DFT results

Ir₃Cu intermetallic (space group Pm3̄m) by r2SCAN -> net magnetic moment μ 0.0 μ_B/atom